DFT results

| Crystal | Space group | Case | experimental value | Method | Remark | Result |
|---|---|---|---|---|---|---|
| hexagonal WSi2 | P6222 | +1.6% uniaxial strain along [1-100] | WSi2 (hexagonal, P6222): band gap = 0.4 eV (film, from temperature dependence of resistivity, resistivity versus temperature) | HSE06 | - | calculated band gap 0.37 eV |
| Pt3ZnPbSb | Cm | - | - | HSE06 | - | average DOS within approximately ±0.4 eV of the Fermi level 0.298 states/eV per atom |
| tetragonal Al4 Cu1 Mn1 | P4/mmm | - | - | HSE06 | - | calculated band gap 0.00 eV |
| trigonal C1 N4 Ta3 W2 | P3m1 | - | - | PBEsol | - | bulk modulus 376 GPa |
| monoclinic C3 Nb5 S6 Ta1 | Cm | - | - | r2SCAN+D3(BJ) | - | density 6.113 g cm⁻³; mean distance to the closest neighbouring atom 2.326 Å; lattice parameter a 5.677 Å; lattice constant b 9.832 Å; lattice parameter c 8.717 Å; β (conventional cell) 102.6 deg |
| LaPtAlO6 | P312 | -3% biaxial strain in the (10-10) plane | - | vdW-DF3-opt1 | - | calculated band gap 0.00 eV |
| PdZnIn4 | P4/mmm | - | - | PBEsol | - | C33 85.30 GPa; C44 32.71 GPa; Hill-averaged Poisson ratio 0.320; polycrystalline P-wave velocity 3.552 km s⁻¹; transverse sound velocity vt of the polycrystalline aggregate 1.829 km s⁻¹; Debye temperature from elastic constants 217.6 K |
| Pb2LaNbO6 | C2/m | - | - | PBEsol | - | orientationally averaged effective hole mass (harmonic average) 0.819 m_0; GH 35.65 GPa; VRH-averaged elastic modulus E 95.74 GPa; Hill-averaged Poisson ratio 0.343; polycrystalline P-wave velocity 4.292 km s⁻¹ |
| trigonal As1 In6 N5 | P31m | - | - | BEEF-vdW | - | V/N 18.1 A^3/atom |
| TaNbS4 | P-3m1 | +1% biaxial strain in the (0001) plane | - | r2SCAN+D3(BJ) | - | V/N 19.5 A^3/atom |
| triclinic C14H12Ag2F6N4S4 | P-1 | - | - | HSE06+D3(BJ) | doubtful: the cell isn't fully relaxed | calculated minimum vertical band gap 2.625 eV |
| tetragonal Ge1 Na2 Te4 Zn1 | I-4 | same cell size and shape as Na2ZnSnTe4 | - | B3LYP | - | calculated minimum vertical band gap 2.234 eV |
| trigonal Ba1 Pd2 Sb2 Zr1 | P-3m1 | biaxially strained by -1.5% in the (0001) plane | - | PBEsol+DMFT | - | largest long-lived d-shell local moment in the paramagnetic state 0.012 Bohr magnetons; largest equal-time local magnetic moment of any d shell 0.693 Bohr magnetons; quasiparticle mass enhancement 1.007 |
| Ba3GeAlSn2 | Imm2 | - | - | PET-MAD-S 1.6 (machine-learned potential) | - | bulk modulus 34 GPa |
| cubic Nb1 Ni1 V4 | F-43m | - | - | PET-OMat-S (machine-learned potential) | - | bulk modulus 163 GPa |
| HfZrPd12In2 | I4/mmm | - | - | r2SCAN | - | E_form -0.72 eV/atom |
| monoclinic Mn1 Sn2 Te4 | C2/m | UUD spin structure | - | r2SCAN | - | calculated band gap 0.00 eV |
| monoclinic C6H8N2O2 | P21/c | biaxially strained by +1.2% in the (001) plane | - | rVV10 | - | orientationally averaged effective hole mass (harmonic average) 2.918 m_0; strain-induced change in total energy 0.188 meV atom⁻¹; average in-plane stress (σxx + σyy)/2 (tensile > 0) 0.306 GPa |
| tetragonal Al3 Mo4 W1 | I4/mcm | - | - | r2SCAN | - | density 8.788 g cm⁻³; mean distance to the closest neighbouring atom 2.563 Å; lattice parameter a 9.901 Å; lattice parameter c 5.000 Å; average of the 10 shortest interatomic distances from the Al site 2.710 Å |
| NaAg3HfTe4 | P-43m | - | - | r2SCAN | - | orientationally averaged effective hole mass (harmonic average) 0.507 m_0; GH 7.39 GPa; VRH-averaged elastic modulus E 20.43 GPa; C11 42.96 GPa; C12 22.14 GPa |
| Fe-langasite Sr3Fe3Si2NbO14 | - | UUD spin structure | - | PBEsol | - | net magnetic moment μ 0.22 μ_B/atom |
| orthorhombic Fe1 Ni1 Pt2 | Imm2 | - | - | HSE06 | - | calculated band gap 0.00 eV |
| monoclinic Cr1 Rh2 | Cm | - | - | vdW-DF3-opt2 | - | average DOS within approximately ±0.2 eV of the Fermi level 1.078 states/eV per atom |
| monoclinic Al3 Pd7 | C2/m | - | - | vdW-DF3-opt2 | doubtful: it includes the strain energy of another functional's geometry | E_form -0.75 eV/atom |
| cubic ytterbium monoselenide (YbSe) | Pm-3m | - | - | r2SCAN | without LO-TO splitting | highest phonon wavenumber at q = 0 (without LO–TO splitting) 74 cm⁻¹ |
| hexagonal Ca1 In1 Sn1 | P63/mmc | 2 GPa | - | r2SCAN | - | V/N 25.8 A^3/atom |
| orthorhombic Al1 La1 Mg1 O4 | Aem2 | - | - | PBEsol | - | electron effective mass m* 0.44 m_0 |
| orthorhombic ordered SnCdS1.5Se0.5 | Pmm2 | - | - | MACE-MPA-0 (machine-learned potential) | - | lowest optical phonon frequency at Γ (imaginary shown as negative) 17.65 cm⁻¹ |
| orthorhombic Ca1 O1 Se2 Si1 | P212121 | - | - | SevenNet-0 (machine-learned potential) | - | GH 17.91 GPa; VRH-averaged elastic modulus E 44.17 GPa; Hill-averaged Poisson ratio 0.233; polycrystalline P-wave velocity 3.806 km s⁻¹; transverse sound velocity vt of the polycrystalline aggregate 2.246 km s⁻¹; Debye temperature from elastic constants 261.9 K |
| monoclinic C4 Cr1 Hf1 Nb2 | C2/m | - | - | MACE-MPA-0 (machine-learned potential) | - | V/N 11.0 A^3/atom |
| tetragonal Cd1 Ge1 Rb2 Se4 | I-4 | I-4 atomic arrangement with 33% mixed pairs | - | HSE06 | - | energy relative to the I-4 ordering with 100% unlike pairs 100.9 meV atom⁻¹ |
| orthorhombic Mo1 Pd1 | Pmma | - | - | PBEsol | - | E_form -0.05 eV/atom |